Computed values

Crystal, Symmetry, Method, Result
BiTaO₄ (bismuth tantalate), "I4₁/a, #88", r2SCAN shifted to the HSE06 gap, refractive index at long wavelengths 2.27; electronic permittivity 5.17; refractive index at 589 nm 2.34; birefringence at long wavelengths 0.080; birefringence at 589 nm 0.094; Abbe number 26
MgMoF₆, "P3̄1c, #163", r2SCAN+U shifted to the HSE06 gap, refractive index at long wavelengths 1.57; electronic permittivity 2.46; refractive index at 589 nm 1.59; birefringence at long wavelengths 0.017; birefringence at 589 nm 0.018; onset of direct absorption at 1 per μm 5.27 eV
C₆H₆FN, "Pca2₁, #29", r2SCAN+rVV10 shifted to the HSE06 gap, refractive index at long wavelengths 1.80; electronic permittivity 3.23; refractive index at 589 nm 1.85; birefringence at long wavelengths 0.088; birefringence at 589 nm 0.101; Abbe number 19
Ca₂OsN₄, "P2₁, #4", r2SCAN shifted to the HSE06 gap, refractive index at long wavelengths 2.42; electronic permittivity 5.87; refractive index at 589 nm 2.61; birefringence at long wavelengths 0.039; birefringence at 589 nm 0.047; onset of direct absorption at 1 per μm 2.72 eV
RbInGa2Cl8, P-3, r2SCAN+rVV10 shifted to the HSE06 gap, refractive index at long wavelengths 1.74; electronic permittivity 3.02; refractive index at 589 nm 1.78; birefringence at long wavelengths 0.031; birefringence at 589 nm 0.035; Abbe number 27
CuMnGaS₃, "Cm, #8", r2SCAN shifted to the HSE06 gap, refractive index at long wavelengths 2.53; electronic permittivity 6.41; refractive index at 589 nm 2.80; birefringence at long wavelengths 0.057; birefringence at 589 nm 0.061; onset of direct absorption at 1 per μm 2.24 eV
Ba3V(BO3)3, R-3, r2SCAN+U shifted to the HSE06 gap, refractive index at long wavelengths 1.79; electronic permittivity 3.19; refractive index at 589 nm 1.81; birefringence at long wavelengths 0.017; birefringence at 589 nm 0.020; Abbe number 51
SrLaMnSnO₆, "P1, #1", r2SCAN+U shifted to the HSE06 gap, refractive index at long wavelengths 2.10; electronic permittivity 4.39; refractive index at 589 nm 2.19; birefringence at long wavelengths 0.070; birefringence at 589 nm 0.061; onset of direct absorption at 1 per μm 2.69 eV